Computed values

According to PBEsol, In3Al2NAs4 [R3m] has an elastic tensor component C<sub>33</sub> of 133.2 GPa, an elastic tensor component C<sub>44</sub> of 26.82 GPa, a Poisson's ratio (Hill) of 0.317, a calculated Vickers hardness (empirical relation) of 4.316 GPa, a v<sub>L</sub> (polycrystal) of 4.586 km/s and a S-wave velocity of the polycrystalline material of 2.372 km/s.
According to PBEsol, Sr<sub>2</sub>AuO<sub>2</sub>Br [R-3m] has an elastic tensor component C<sub>33</sub> of 84.09 GPa, an elastic tensor component C<sub>44</sub> of 14.00 GPa, a Poisson's ratio (Hill) of 0.348, a v<sub>L</sub> (polycrystal) of 3.584 km/s, a S-wave velocity of the polycrystalline material of 1.731 km/s and a Debye temperature from elastic constants of 204.9 K.